antiperovskite La3InO, under 1.5 GPa pressure | MS-PBEl | density of states within about 0.2 eV of the Fermi level 0.566 states/eV per atom